DFT results

When tungsten(VI) dichloride dioxide (WO2Cl2) [Cc, monoclinic] is calculated with HSE12s (remark: doubtful), the hole eff. mass (directional harmonic avg.) is 2.200 m_e.
When a 2D slab of S4 Sb6 Se2 Te3 [Cm, monoclinic] (2 ML) is calculated with HLE17, the hole eff. mass (directional harmonic avg.) is 0.864 m_e.
When a 2D slab of Bi3 In1 Sb2 Te9 [Cm, monoclinic] (1 monolayer) is calculated with rVV10, the hole eff. mass (directional harmonic avg.) is 0.554 m_e.
We ran r²SCAN on Pb4 S4 Se3 Sn4 Te1 [Cm, monoclinic] (remark: doubtful) and found that its hole eff. mass (directional harmonic avg.) is 0.126 m_e.